Calculated properties

formula; system; theory; remark; result
(111) surface of copper, initially bare, with 4.6 bromine atoms added per square nanometer; recoil ejection of CuBr from the surface, kick along the outward normal to the group CuBr as a whole with ligands that it shared with its neighbours, which has 9 Cu-Cu and 2 Br-Cu bonds to the surface and whose Cu lies 2.02 Å below the highest atom, 0.66 nm² cell at 0 K, one trajectory after a recoil of 5.127 eV; r²SCAN molecular dynamics; -; largest displacement in the slab (as the CuBr comes clear) 0.29 Å
(110) surface of aluminum, initially bare, with 6.7 fluorine atoms added per square nanometer; recoil ejection of AlF from the surface, kick along the outward normal to the group AlF as a whole, which has 4 Al-F bonds to the surface and whose Al lies 1.64 Å below the highest atom, 0.90 nm² cell at 0 K, one trajectory after a recoil of 8.25 eV; r²SCAN molecular dynamics; -; largest displacement in the slab (as the AlF comes clear) 0.88 Å
dimerized Si(100) (2×1) carrying 6.8 Br atoms/nm² on former H sites of an adlayer of one H per dimer atom; recoil ejection of SiBr from the surface, kick along the outward normal to the group SiBr as a whole, which has 3 Si-Si bonds to the surface and whose Si lies 2.10 Å below the highest atom, 1.18 nm² cell at 0 K, one trajectory after a recoil of 16.44 eV; r²SCAN molecular dynamics; -; largest displacement in the slab (as the SiBr comes clear) 0.48 Å
amorphous HfO2 slab, bare before 7.5 HCl per nm² were added; recoil ejection of HfCl4 from the surface, kick along the outward normal to the group HfCl4 as a whole with ligands that it shared with its neighbours, which has 2 Hf-Cl and 2 Cl-Hf bonds to the surface and whose Hf lies 2.09 Å below the highest atom, 1.19 nm² cell at 0 K, one trajectory after a recoil of 4.046 eV; r²SCAN molecular dynamics; "may be off, as the trajectory didn't conserve energy well; a learned potential made the glass"; largest displacement in the slab (as the HfCl4 comes clear) 3.27 Å